Within HSE06, a C vacancy (V_{C}) in 4H-carborundum (P6₃mc, no. 186) (4H polytype, charge -1, spin 1/2, on the quasi-cubic site of C, about Cs symmetry, nucleus: C with 4 Si at 1.87 to 1.93 Å, 1.93 Å from the atom with the most spin, mean of 2 alike) is found to have a ¹³C hyperfine A-tensor eigenvalue closest to zero of 35.5 MHz, a principal ¹³C hyperfine coupling constant of intermediate magnitude of 35.8 MHz, a largest-magnitude principal component of the carbon-13 HFC tensor of 50.6 MHz and a core-polarization correction to the ¹³C Fermi-contact hyperfine coupling of -4.40 MHz.